At the HSE06 level, MoBiO₄F [C2/m, No. 12] shows a theoretical bandgap energy of 4.61 eV. At the r2SCAN level, PdIrLi₂N [P4/mmm, No. 123] shows a plasma frequency of 6.34 eV, an rms band velocity at the Fermi level of 8.46 ×10⁵ m/s, a ρ·λ of 10.6 ×10⁻¹⁶ Ω m², a lowest Drude plasma frequency of 5.16 eV, an ω_p,max of 8.21 eV and a product of resistivity and electron mean free path along the most favourable axis of 6.64 ×10⁻¹⁶ Ω m². At the r2SCAN level, Ru₃NbP₂ [Pmc2₁, No. 26] shows a bulk modulus K of 261 GPa. At the r2SCAN+U level, MnTcO4Cl [C2/m] shows a Θ_CW of -57 K. At the r2SCAN+rVV10 level, BiSrRaAt [R3m, No. 160] shows an in-plane (ab) electron effective mass of 0.15 mₑ and a conduction-band effective mass along c of 0.21 mₑ. According to r2SCAN, AuPd₆Sr₂Sb [C2/m, No. 12] has an average QTAIM atomic volume of Sr of 19.4 Å3, an average QTAIM atomic volume of Pd of 21.9 Å3, an average QTAIM atomic volume of Au of 25.2 Å3 and an average QTAIM atomic volume of Sb of 23.2 Å3. At the r2SCAN+rVV10 level, Cs2NaLuI6 [Fm-3m] shows an occupied I 5p band centre relative to the VBM of -1.28 eV. According to r2SCAN+rVV10 shifted to the HSE06 gap, In₂Li₂Te₃S [C2, No. 5] has a theoretical blueshift of the absorption onset from the bandgap of 0.09 eV, a threshold energy for direct absorption of 10 per micrometer of 2.91 eV, an absorption coefficient at 589 nm from direct transitions of 0.00 per μm and an ideal PCE at 0.5 μm absorber thickness (direct transitions only) of 14.4 %.